Calculated properties

GaGeLiSe$_{4}$ (101) surface (I-4); r²SCAN+rVV10 (remark: may be polar); surface energy γ: 0.56 J/m2
KTeTl (112) surface (Pnma); r²SCAN+rVV10; surface energy γ: 0.27 J/m2
ordered BeGe$_{0.5}$Si$_{0.5}$N$_{2}$ (001) surface (P-4m2); DFT-r2SCAN; surface energy γ: 2.74 J/m2
ThIr3B (Pm-3m), (221) surface; DFT-r2SCAN (remark: perhaps lowered by a distortion); surface energy γ: 1.76 J/m2
ordered SiTe$_{0.5}$S$_{1.5}$ (21-1) surface (C2); DFT-r2SCAN (remark: may be polar); surface energy γ: 0.65 J/m2
FeTlOF2 (P4/mmm, no. 123), (100) surface; r²SCAN+U; surface energy γ: 0.32 J/m2
AlNb$_{6}$Ta (102) surface (Pmm2); DFT-r2SCAN; surface energy γ: 2.45 J/m2
ReB2-type WB2 (P63/mmc), (20-21) surface; DFT-r2SCAN; surface energy γ: 3.41 J/m2
AlCo$_{2}$Si$_{2}$ (10-10) surface (P3m1), without spin polarization; DFT-r2SCAN; surface energy γ: 2.09 J/m2
Cu$_{3}$KO$_{2}$ (01-11) surface (P-3m1); r²SCAN+rVV10; surface energy γ: 0.39 J/m2
OsB (P-6m2), (30-31) surface; DFT-r2SCAN; surface energy γ: 3.44 J/m2
AlNbO$_{3}$ (100) surface (C2/m); DFT-r2SCAN; surface energy γ: 1.39 J/m2
K$_{4}$OS$_{2}$Zn (110) surface (P2$_{1}$/c); DFT-r2SCAN (remark: perhaps lowered by a distortion); surface energy γ: 0.27 J/m2
Al$_{2}$CaMg$_{3}$Na$_{2}$S$_{8}$ (110) surface (P1); DFT-r2SCAN; surface energy γ: 0.50 J/m2
BaAg4Al4 (I422), (112) surface; DFT-r2SCAN; surface energy γ: 0.92 J/m2
O$_{8}$WZnZr$_{2}$ (2-11) surface (P-1); DFT-r2SCAN (remark: perhaps lowered by a distortion); surface energy γ: 0.86 J/m2